DFT results

Q: What does GGA-PBEsol give for InGa2Al3Sb6 in P3m1 (-1% biaxial strain in the (11-20) plane) (remark: doubtful: the gap is so narrow that the bands may be crossed or inverted)?
A: The calculated E_gap is 0.0 eV.

Task: estimate the GGA-PBEsol result for tetragonal Ti2MoPt in P4/mmm.
Answer: calculated E_gap 0.0 eV

Q: What does r2SCAN+SOC give for monoclinic Zn2Ga2Sn2BiSb5 in C2?
A: The calculated E_gap is 0.0 eV.

Q: What does N12 give for Ag2Al in P21/m?
A: The calculated E_gap is 0.0 eV.